B2 RuV [#221], substitutional Au impurity at the vanadium site (Au(V)), on 1 of 16 sublattice sites | hybrid DFT (HSE06) | substitution energy -0.63 eV
AsB8N3P4 [#25], substitutional Ge impurity at the B site (Ge(B)) (site 1 of 6), on 1 of 32 sublattice sites | AM05 (remark: doubtful: it includes the strain energy of another functional's geometry) | substitution energy 2.62 eV
CaZr2TeO8 [Cmmm], Y substituting for Ca, 1 in 4 | DFT (PBEsol) | substitution energy -1.19 eV
hexagonal β-CCuNS, substitutional Zn impurity at the Cu site (Zn(Cu)), on 1 of 8 sublattice sites | PBEsol+D3(BJ) (remark: doubtful: it includes the strain energy of another functional's geometry) | substitution energy 1.29 eV